DFT results

According to PBEsol ΔSCF on r²SCAN+rVV10 geometries, a surface Mo atom (bonded to O and 10 Mo, and to C of the adsorbate; 1.1 Å below the adsorbate-free surface's top heavy atom) beside reacted Hf(MeCp)2Me(OMe) (split into C13H17HfO (on Mo and O) and CH3 (on Mo)) on Mo(110) with one threefold-site O atom per two top-layer Mo atoms (2×1 periodicity) (areal coverage of 0.55 per square nanometer) (remark: its lab check passed, but had no case like this; other products may be lower) has a Mo 3d5/2 core-level binding energy relative to EF (calibrated against one experimental peak) of 228.08 eV and a Mo 3d5/2 CLS relative to the substrate component of 0.18 eV.